DFT results

HSE06 hybrid DFT run on monoclinic BeTlBr3 [C2/m], (001) slab, d_slab = 5.4 Å finished: average distance from each atom to its closest neighbor = 2.372 angstrom, film thickness t from the outermost nuclear positions = 2.626 angstrom, minimum atomic pair distance r_min = 2.135 angstrom